Computed values

Q: What does optB88-vdW//rev-vdW-DF2 give for the decomposition of adsorbed Al(N(CH₃)₂)F₂ to surface-bound Al(N(CH₃)₂)F and one F adatom on the Al-terminated (110) surface of Al₃Ta (remark: this method puts whole depositions too far uphill)?
A: The reaction energy with each species adsorbed separately is 0.81 eV.

Task: estimate the HSE06 on r2SCAN geometries result for an O atom (bonded to 2 In and 1 Ga; 2.77 Å from the defect) at interstitial H (charge -1; as a hydroxyl; nearest metals In at 2.6 Å, In at 2.7 Å, Ga at 2.8 Å, In at 2.8 Å and In at 3.0 Å) in amorphous In-Ga oxide (In:Ga = 1:1) (remark: such values missed their lab check; a learned potential made the glass; the structure isn't a minimum in HSE06; metals trap two of the electrons, and in HSE06 such forms are almost never as stable as charge +1; includes a lasting rearrangement of the glass).
Answer: C_Q (e²qQ/h) of ¹⁷O 5.57 MHz

Task: estimate the r2SCAN+rVV10 result for a free-standing HfO₂ slab (parent phase: polar orthorhombic Pca21, orientation: (101), cation layers: 8) (polar axis [001], coverage of 1 H₂O per 36 Å² on each face, with 1 H⁺ per 36 Å² shifted from the positive face to the negative face) (remark: not checked against measurements).
Answer: polar displacement in the middle of the film as a fraction of the bulk value, along the bulk displacement direction 110 %, in-plane polar displacement of cations relative to anions at the film centre (magnitude) 0.214 Å and mid-film polar displacement δz (cations relative to anions, z toward the positive face) 0.231 Å

Task: estimate the CCSD(T)//ωB97X-D3(BJ) result for the gas-phase dissociative ionization e⁻ + NEt → C2H5 + N⁺ + 2 e⁻ (parent molecule: ethylnitrene) (remark: not checked against measurements).
Answer: 0 K thermochemical threshold energy 17.49 eV

Task: estimate the r2SCAN + a Boltzmann size-effect model result for L1₁-ordered CuPt (single-crystalline, (101̄1) top surface, I ∥ [1̄21̄0], specularity parameter p = 0 at all surfaces) (remark: not checked against measurements; its bulk resistivity comes from a calculation that missed its lab check).
Answer: electrical resistivity as a 5 nm thin film at 295 K 7.77 micro-ohm cm, electrical resistivity as a 10 nm thin film at 295 K 5.72 micro-ohm cm and electrical resistivity as a 20 nm thin film at 295 K 4.46 micro-ohm cm

Q: What does transition-state theory on RPBE//r2SCAN+rVV10 give for the etch step (*O)(*Si)(*SiH)SiF + HF(g) → (*Si)(*SiH)SiF2···*OH (HF adding across the Si-O back bond; O inserted in one of its back bonds) on Si(100)-(2×1):H with one H per dimer atom (1.18 nm² surface cell) (remark: r2SCAN+rVV10 missed its lab check on barriers)?
A: The log10 of the reaction rate per free site in s⁻¹ from the gas phase at 1 Torr and 25 °C is -15.0, the log10 of the reaction rate per free site in s⁻¹ from the gas phase at 1 Torr and 250 °C is -7.4 and the log10 of the reaction rate per free site in s⁻¹ from the gas phase at 1 Torr and 600 °C is -3.3.

Q: What does rev-vdW-DF2 give for Mo(HCl)(NH2)Cl adsorbed on Mo/N-terminated β-Mo2N(001) (remark: some starts fell apart, so it may be short-lived)?
A: The q_ads (Bader) is -0.43 e, the adsorption-induced work function change at a coverage of one adsorbate per 1.08 nm² is -0.66 eV and the ω_max of the adsorbate (harmonic) is 3400 cm^-1.

Task: estimate the HSE06-D3(BJ)//r2SCAN+rVV10 result for the reaction O-SiH2I* + H → O-SiHI* + H2 (hydrogen abstraction by a radical; following O-H* + SiH2I2 → O-SiH2I* + HI; the grafted Si is bonded to one O of the surface) on α-cristobalite SiO₂(101) surface with 4.9 single silanol groups/nm² (1.63 nm² supercell).
Answer: theoretical energy gap of the unreacted thin slab including surface states 6.28 eV, E_HOMO − E_vac of the slab before the reaction step -7.59 eV, energy of the slab's lowest unoccupied state relative to the vacuum level before reaction -1.31 eV, theoretical thin-slab band gap with surface states for the product surface after any gaseous product has desorbed 2.74 eV, vacuum-aligned highest occupied eigenvalue of the slab in the final state without any gas-phase product -6.10 eV and slab LUMO energy relative to vacuum after the reaction step (any gaseous product removed) -3.36 eV

Q: What does r2SCAN with HSE06 band edges give for a substitutional zinc impurity at the gallium site in ordered Ga₀.₁₂₅Al₀.₈₇₅N (space group Cm, no. 8) (ordered alloy, chemical potentials referenced to the elemental phases) (remark: not checked against measurements)?
A: The midgap formation energy is 1.42 eV and the lowest-formation-energy charge state at midgap is -1 e.

Task: estimate the PBEsol result for interstitial Ag in HfZrO4 (space group Pc) (an ordered alloy, in the lowest form on its migration path) (remark: a rival form or path lies close; not checked against measurements).
Answer: defect relaxation volume in charge state +2 at EF = E_VBM 16.6 Å3 and defect relaxation volume in charge state +2 at EF = E_CBM 21.1 Å3

Task: estimate the PBE0-D3(BJ) result for the gas-phase reaction BH2I → BHI + H (remark: not checked against measurements).
Answer: enthalpy of reaction at 298 K 416.4 kJ mol⁻¹ and molar reaction entropy at 298 K, 1 bar 120 J/(mol K)

Task: estimate the r2SCAN result for an aluminum interstitial in ferroelectric LiO₃Ta (space group R3c, no. 161) (remark: a lower state may be missing).
Answer: unpaired electron count at charge +2 1